Computed values

formula	symmetry	functional	result
Fr2 S3 Si1	No. 12	r²SCANh	volume 35.4 Å³ per atom
Cs2 Pd1 Sb2	No. 63	HSEsol	calculated electronic band gap 1.20 eV